{"formula": "elemental silicon-I", "case": "Al_Si-Au_Si, charge +1, spin 1/2, about Cs symmetry, nucleus: Si with 4 Si at 2.35 to 2.36 Å, 3.74 Å from the atom with the most spin, mean of 2 alike", "xc": "r2SCAN on HSE06 geometries", "net spin on the atom (in its Voronoi cell) [electrons]": 0.029}
{"formula": "4H-carborundum", "sg": "P63mc", "case": "B_C-B_Si, 4H polytype, charge -1, spin 1/2, on the hexagonal site of Si and the quasi-cubic site of C, about Cs symmetry, nucleus: Si with 4 C at 1.88 to 1.90 Å, 4.65 Å from the atom with the most spin, mean of 2 alike", "xc": "HSE06", "net spin on the atom (in its Voronoi cell) [electrons]": 0.019, "net s spin on the atom (in its PAW sphere) [electrons]": 0.003, "net p spin on the atom (in its PAW sphere) [electrons]": 0.009, "net d spin on the atom (in its PAW sphere) [electrons]": 0.004}
{"formula": "beta-trisilicon tetranitride", "case": "Al_Si-H_i, charge -1, spin 1/2, about Cs symmetry, nucleus: Si with 4 N at 1.70 to 1.75 Å, 3.0 Å from the atom with the most spin, mean of 2 alike", "xc": "r2SCAN on HSE06 geometries", "remark": "this charge is never the stable one", "net spin on the atom (in its Voronoi cell) [electrons]": 0.001}
{"formula": "alpha-quartz silicon(IV) oxide", "sg": "P3221", "case": "B_Si-H_i, charge -1, spin 1/2, about C1 symmetry, nucleus: Si with 4 O at 1.58 to 1.63 Å, 2.37 Å from the atom with the most spin", "xc": "DD-PBE0 on HSE06 geometries", "remark": "this charge is never the stable one", "net spin on the atom (in its Voronoi cell) [electrons]": -0.001}
{"formula": "monoclinic hafnium(IV) oxide", "case": "Hf_i, charge -1, spin 1/2, about C1 symmetry, nucleus: Hf with 7 O at 2.12 to 2.28 Å and 1 Hf at 2.65 Å, 2.65 Å from the atom with the most spin", "xc": "DD-PBE0 on HSE06 geometries", "net spin on the atom (in its Voronoi cell) [electrons]": 0.225}